- full-Heusler Co2MnGa, ruthenium-on-manganese substitution (Ru_Mn), substituted fraction x = 1/8: DFT-PBEsol D(E) averaged from about 0.4 eV below to about 0.4 eV above EF 0.664 states/eV per atom, spin polarization around the Fermi energy 47.76 %, net spin magnetic moment per cell 33.45 Bohr magnetons, largest atomic spin magnetic moment 2.707 Bohr magnetons
- Ca4BiTe2I [I4/mmm], (100) surface, 9.5 Å film: DFT (LDA) conduction band minimum below the vacuum level 3.17 eV
- Ti2Pd2In(100) surface [P4/mbm], 3.7 Å thick film: HISS (remark: doubtful: it includes the strain energy of another functional's geometry) E_surf 1.62 J/m^2
- Ti3Pd2Al2 [R-3m], neutral carbon at an interstitial site (C_i), supercell size: 28 atoms: DFT-PBEsol D(E) averaged from about 0.4 eV below to about 0.4 eV above EF 0.853 states/eV per atom, spin polarization around the Fermi energy 1.82 %, net spin magnetic moment per cell 7.773 Bohr magnetons, largest atomic spin magnetic moment 0.735 Bohr magnetons